Q: What does rSCAN give for Au2CuInSn4 (Pmn21) (at 1 GPa)?
A: The near-Fermi-level density of states (DOS, window half-width ≈ 0.4 eV) is 0.369 states/eV per atom.

Task: estimate the PBE result for the Ta-Mn-Zn compound TaMnZn (Ama2).
Answer: near-Fermi-level density of states (DOS, window half-width ≈ 0.4 eV) 0.914 states/eV per atom